{"compound": "gas-phase ligand exchange Ru(C2H5)Cp(CO)2 + SiH2Cl2 → RuCpCl(CO)2 + SiH2ClCH2CH3", "method": "r2SCAN-D4//ωB97X-D3(BJ)", "remark": "not checked against measurements", "reaction enthalpy at 298 K [kJ/mol]": 2.1}
{"compound": "exchange reaction InCl3(g) + Si2H6(g) → InHCl2(g) + SiH3SiH2Cl(g)", "method": "r2SCAN-D4//ωB97X-D3(BJ)", "remark": "not checked against measurements", "reaction enthalpy at 298 K [kJ/mol]": 2.7}
{"compound": "the gas-phase reaction InMe2(NHMe) → InHMe2 + HN=CH2", "method": "CCSD(T)//PBE0-D3(BJ)", "remark": "not checked against measurements", "reaction enthalpy at 298 K [kJ/mol]": 123.8}
{"compound": "the gas-phase reaction Si(CH3)3(N(C(CH3)(NCH(CH3)2))(CH(CH3)2)) → Si(CH3)3(N(C(CH3)(N))(CH(CH3)2)) + CH3CHCH3", "method": "r2SCAN+rVV10//PBE0-D3(BJ)", "remark": "not checked against measurements", "reaction enthalpy at 298 K [kJ/mol]": 280.1}
{"compound": "gas-phase reaction InEt2(hmds) + H2O → InEt(hmds)(OH) + C2H6", "system": "hmds: bis(trimethylsilyl)amido", "method": "CCSD(T)//PBE0-D3(BJ)", "remark": "not checked against measurements", "reaction enthalpy at 298 K [kJ/mol]": -59.1}
{"compound": "gas-phase reaction AsH3 + NH3 → AsH2(NH2) + H2", "method": "CCSD(T)//PBE0-D3(BJ)", "remark": "not checked against measurements", "reaction enthalpy at 298 K [kJ/mol]": 56.3}
{"compound": "gas-phase reaction MoOF4 + Si(OH)(OSiH3)3 → Mo(OSi(OSiH3)3)(OH)F4", "system": "second reactant: a molecular model of a lone silanol; surface modeled: silica", "method": "r2SCAN-D4//ωB97X-D3(BJ)", "remark": "not checked against measurements", "reaction enthalpy at 298 K [kJ/mol]": -8.0}
{"compound": "gas-phase reaction AlH(CH3)F → Al(CH2)F + H2", "method": "ωB97M-V//PBE0-D3(BJ)", "remark": "not checked against measurements; the program warned about an electronic state", "reaction enthalpy at 298 K [kJ/mol]": 310.9}
{"compound": "gas-phase reaction CH3CH2CH2CH2CH3 → CH3CH2CH2CH2 + CH3", "method": "ωB97M-V//PBE0-D3(BJ)", "remark": "not checked against measurements", "reaction enthalpy at 298 K [kJ/mol]": 374.4}
{"compound": "gas-phase silylation Ru(C2H5)Cp(CO)2 + Si2H6 → Ru(SiH3)Cp(CO)2 + SiH3CH2CH3", "method": "r2SCAN-D4//ωB97X-D3(BJ)", "remark": "not checked against measurements", "reaction enthalpy at 298 K [kJ/mol]": -111.5}
{"compound": "the gas-phase reaction Sn(iPr)(NMe2)3 + H2O → Sn(NMe2)3(OH) + C3H8", "method": "r2SCAN-D4//PBE0-D3(BJ)", "remark": "not checked against measurements", "reaction enthalpy at 298 K [kJ/mol]": -53.0}
{"compound": "gas-phase reaction InMe2(NHEt) → InMe2(NH2) + C2H4", "method": "CCSD(T)//PBE0-D3(BJ)", "remark": "not checked against measurements", "reaction enthalpy at 298 K [kJ/mol]": 61.0}